Task: estimate the DFT-r2SCAN result for La₄Rh₇Bi₆ (Im-3m).
Answer: volume 23 Å3/atom

Q: What does DFT-r2SCAN give for Y₃Pd (Pnma)?
A: The volume is 28 Å3/atom.